Q: What does r²SCAN give for a substitutional Ge impurity at the Ga site in beta-gallium oxide in C2/m (charge state q = +1, on a Ga lattice site with tetrahedral coordination)?
A: The Ge self-force constant along the softest principal axis is 31.3 eV/Å², the intermediate principal on-site spring constant k_mid of germanium is 38.8 eV/Å² and the on-site force constant of Ge along the stiffest direction is 40.3 eV/Å².

Q: What does GGA-PBEsol give for a substitutional Ge impurity at the Ga site in zinc blende gallium arsenide in F-43m (net charge +1 e)?
A: The onsite force constant Φ_ii of the germanium atom along any direction is 10.8 eV/Å².

Task: estimate the HSE result for Ge on P's site in zinc-blende InP in F-43m (charge -1).
Answer: onsite force constant Φ_ii of the germanium atom along any direction 11.6 eV/Å²